{"compound": "baddeleyite-type hafnia", "system": "N–N defect pair (N_O–N_O), charge -1, spin 1/2, on the O site with 4 Hf at a mean 2.20 Å and the O site with 4 Hf at a mean 2.20 Å, about Ci symmetry, nucleus: Hf with 5 O at 2.05 to 2.26 Å and 2 N at 2.11 to 2.25 Å, 2.11 Å from the atom with the most spin, mean of 2 alike", "method": "DFT-HSE06", "remark": "this charge is never the stable one", "atomic spin population (Voronoi partitioning) [electrons]": 0.001, "spin-up minus spin-down s occupation in the atom's PAW sphere [electrons]": -0.001, "spin-up minus spin-down p occupation in the atom's PAW sphere [electrons]": 0.001, "d-projected spin magnetization within the atom's PAW sphere [electrons]": 0.003}
{"compound": "adsorbate-free Ru(0001)", "system": "surface Ru atom (bonded to H and 9 Ru, and to C of the adsorbate; 0.1 Å above the adsorbate-free surface's top heavy atom) beside reacted HCOOH (split into CHO2 (on Ru) and H (on Ru)), surface coverage 0.99 nm⁻²", "method": "r²SCAN+rVV10", "remark": "other products may be lower", "Ru–H bond length [Å]": 1.84, "shortest Ru–Ru bond length [Å]": 2.65, "largest bond length d(Ru–Ru) [Å]": 2.78, "surface–adsorbate Ru–C bond length [Å]": 2.03}
{"compound": "SiH2(NHtBu)2 adsorbed on 4H-SiC(0001), with one OH on each top Si atom", "system": "molecular adsorption, coverage 0.56 nm⁻²", "method": "r²SCAN+rVV10", "remark": "an idealized termination", "deformation energy of the substrate [eV]": 0.01, "adsorbate distortion energy [eV]": 0.03, "interaction term of the adsorption energy, with adsorbate and surface in their deformed geometries [eV]": -0.73, "nonlocal dispersion contribution to the adsorption energy [eV]": -0.51}
{"compound": "Si(111), with one H on each top Si atom", "system": "etch step (*Si)GeBr3 + HCl(g) → *SiH + GeBr3Cl(g) (HCl breaking the last Ge-Si back bond), 1.15 nm² cell", "method": "r²SCAN+rVV10", "remark": "its k-points omit Γ, so the gap may be too wide", "HOMO level of the slab before the etch step (E_vac = 0) [eV]": -5.66, "slab LUMO energy vs. vacuum before the reaction step [eV]": -4.23, "E_HOMO − E_vac of the slab (after the step, any gaseous product desorbed) [eV]": -5.05}
{"compound": "Ta(NMe2)5 adsorbed on dried amorphous SiO2, with strained, exposed Si and 1.4 free OH per nm²", "system": "coverage 0.69 per nm², reacted: split into TaC8H24N4 (on O) and C2H6N (on Si), 1 Ta-N bond opened", "method": "HSE06-D3//r²SCAN+rVV10", "remark": "the same calculation in r2SCAN+rVV10 missed its lab check; one small patch, and a learned potential made the glass; the surface is metastable, as it has a lower form; other products may be lower", "reactive adsorption energy relative to the gas-phase molecule (negative = exothermic) [eV]": -4.19}
{"compound": "gaseous SnH2(AsH3)", "system": "name: (arsine)dihydridotin", "method": "ωB97X-D3(BJ)", "E_ZPE [eV]": 0.997, "minimum harmonic frequency ω_min [cm⁻¹]": 108, "highest harmonic vibrational frequency [cm⁻¹]": 2332}
{"compound": "amorphous InGaZnO4 of low density (5.53 g/cm³)", "system": "In atom (bonded to 5 O and 1 H; to 6 O without the defect; 2.24 Å from the defect) at an O vacancy holding one H (charge +1; as H on metal; the missing O was bonded to 2 In, 1 Ga and 1 Zn; nearest metals Ga at 1.8 Å, In at 2.2 Å, In at 2.6 Å, Zn at 3.6 Å and Zn at 3.7 Å)", "method": "DFT-r2SCAN", "remark": "such values missed their lab check, which had only other elements; a learned potential made the glass; includes a lasting rearrangement of the glass", "¹¹⁵In quadrupolar coupling constant C_Q [MHz]": 102, "EFG tensor asymmetry": 0.84}
{"compound": "Ti at the Σ5(001) twist GB in fcc Rh", "system": "substitutional solute on the Rh site, 2.77 atoms nm⁻²", "method": "r²SCAN + Landauer transport", "remark": "this method missed its lab check on pure metals' clean boundaries; the solute changed the boundary's structure; may not be converged", "additional specific resistance due to the solute [fΩ m²]": 0.107, "area-specific resistance [fΩ m²]": 0.505, "R̄ [%]": 54.6, "specific Landauer conductance (per unit area) [×10¹⁵ S/m²]": 1.080}
{"compound": "TiCl₄ on W(110) with one threefold-hollow O per two surface W atoms in a (2×1) arrangement", "system": "molecular adsorption, coverage 0.88 nm⁻²", "method": "rev-vdW-DF2", "remark": "not checked against measurements; partly dissociated, with a bond stretched by over 18%; at best metastable, as a reacted form is lower in r2SCAN+rVV10", "E_ads (negative for stable adsorption) [eV]": -1.33}
{"compound": "short-circuited Pt(001)/BaTiO₃(001)/Pt(001) capacitor with a tetragonal P4mm film", "system": "13 cation planes thick, ending in BaO, fcc Pt strained to fit the film, abrupt single-domain model, planes counted from the interface that the polarization points away from", "method": "r²SCAN+rVV10", "remark": "not checked against measurements", "DOS at the Fermi level in cation layer 1 [per eV per cation]": 0.013, "DOS at the Fermi level in cation layer 2 [per eV per cation]": 0.023, "DOS at the Fermi level in cation layer 3 [per eV per cation]": 0.00030, "DOS at the Fermi level in cation layer 4 [per eV per cation]": 0.0016, "DOS at the Fermi level in cation layer 5 [per eV per cation]": 1.1e-05, "DOS at the Fermi level in cation layer 6 [per eV per cation]": 0.00012}
{"compound": "NH₃* + Cl* → NH₂* + HCl* on the Si-terminated C49-TiSi₂(021) surface (lattice parameters a < c < b)", "method": "harmonic transition-state theory on r²SCAN+rVV10//rev-vdW-DF2", "remark": "the same calculation in rev-vdW-DF2 missed its lab check on barriers", "log10 of the site-normalized forward rate constant in s⁻¹ at unit coverages, 200 °C": 2.9, "log10 of the site-normalized forward rate constant in s⁻¹ at unit coverages, 300 °C": 4.7, "log10 of the site-normalized forward rate constant in s⁻¹ at unit coverages, 400 °C": 6.0, "log10 of the reverse rate coefficient in s⁻¹ per surface site at 300 °C, for unit coverages of the reacting species": 8.2}
{"compound": "hexagonal cobalt", "space_group": "No. 194", "system": "bound vacancy–boron pair, FM order, 12 Co around B, vacancy creation included, B from B₂H₆ decomposition with H₂ evolution", "method": "PBEsol on rescaled RPBE geometries", "remark": "not checked against measurements", "dissolution energy neglecting zero-point vibrations [eV]": 0.79, "E_sol incl. RPBE ZPE [eV]": 0.38}
{"compound": "gas-phase reaction SiCl(OMe)3 → SiCl(OMe)2 + OMe", "method": "a collision-limit estimate on ωB97M-V//PBE0-D3(BJ)", "remark": "not checked against measurements", "maximum possible log10 k∞ at 200 °C, k∞ in s⁻¹": -36.8, "maximum possible log10 k∞ at 300 °C, k∞ in s⁻¹": -26.9, "maximum possible log10 k∞ at 400 °C, k∞ in s⁻¹": -20.0}
{"compound": "TiCl₄/InP(110), clean surface", "system": "molecular adsorption, coverage 0.68 nm⁻²", "method": "HSE06-D3//r²SCAN+rVV10", "remark": "the same calculation in r2SCAN+rVV10 missed its lab check", "E_ads (negative for stable adsorption) [eV]": -1.53}
{"compound": "zinc-blende Si₀.₅Ge₀.₅", "system": "H–F defect pair (Hᵢ–Fᵢ), ordered alloy, lowest-energy configuration for each charge state", "method": "DFT-HSE06", "remark": "not checked against measurements", "P_min (q = 0), lowest principal value of the elastic dipole tensor Pij (P > 0 for expansion) [eV]": 8.2, "intermediate eigenvalue of the elastic dipole tensor in charge state 0 (positive for lattice expansion) [eV]": 8.2, "highest principal component of the elastic dipole tensor, P_max (charge state 0, positive for expansion of the host) [eV]": 11.2}
{"compound": "gas-phase protolysis Rh(Me-amd)(CO)2 + HI → RhI(CO)2 + HMe-amd", "system": "HMe-amd: N,N'-dimethylacetamidine, Me-amd: N,N'-dimethylacetamidinate", "method": "r²SCAN-D4//ωB97X-D3(BJ)", "remark": "the same calculation in ωB97M-V missed its lab check on transition metals' reaction enthalpies", "heat of reaction ΔH at 298 K [kJ/mol]": 23.8}